reaction H2* + I* → HI* + H* on Al-terminated Al3Ta(110) precovered with 6.5 I per nm², surface cell area 1.4 nm² | harmonic transition-state theory on rev-vdW-DF2 (remark: this method missed its lab check on clean surfaces' barriers; the layer rearranges into a higher form than its reference, and a lower one may exist; an adsorbed state may be short-lived; the layer has a lower arrangement that the search missed; only an estimate, as no saddle converged) | log10 of the forward rate constant in s⁻¹ (200 °C, per site at unit coverages): -1.5 | log10 of the forward rate constant in s⁻¹ (300 °C, per site at unit coverages): 0.5 | log10 of the forward rate constant in s⁻¹ (400 °C, per site at unit coverages): 1.8
reaction Ru(EtCp)(dmpd)* → Ru(dmpd)* + (EtCp)* on Ru(10-11), dmpd: 2,4-dimethylpentadienyl | harmonic transition-state theory on RPBE//rev-vdW-DF2 (remark: a lower path, on which other bonds change too, may exist; DFT didn't follow the whole path; the reactant is unbound in this method, so this means little) | log10 of the forward rate constant in s⁻¹ (200 °C): 3.8 | log10 of the forward rate constant in s⁻¹ (300 °C): 5.5 | log10 of the forward rate constant in s⁻¹ (400 °C): 6.7